Calculated properties

A surface Ta atom (bonded to 5 N, and to I of the adsorbate; 0.5 Å below the adsorbate-free surface's top heavy atom; one of 4 alike) beside intact adsorbed HfI4 on adsorbate-free cubic-phase TaN(100) with structural distortion (adsorbate coverage of 0.65 per nm²) was studied in r2SCAN+rVV10 (remark: the thin slab distorts; the surface is metastable, as it has a lower form), where its d_min(Ta–N) equals 2.21 Å, its largest bonded Ta–N distance equals 2.30 Å and its Ta–I bond length to the adsorbate equals 2.88 Å.